Simulation summary

Calculations on Sn3Mg2GeO6 [Cm, monoclinic] with r2SCANh (remark: doubtful: it includes the strain energy of another functional's geometry) yield a mixing energy relative to MgSn2O3 and MgGe2O3 in the C2/m structure of -2.110 meV per atom.